## isolated W adatom on Cu(111) whose top layer contains Ni at a fraction of 1/4
transition-state theory on PBEsol with r2SCAN+rVV10's prefactor results
remark: not checked against measurements; the added element's arrangement is assumed; the prefactor is assumed, and may be tenfold off
exchange rate per path with a surface atom at 25 °C: 4.3e-05 s⁻¹
exchange rate per path with a surface atom at 100 °C: 0.093 s⁻¹
exchange rate per path with a surface atom at 250 °C: 590 s⁻¹
exchange rate per path with a surface atom at 400 °C: 76000 s⁻¹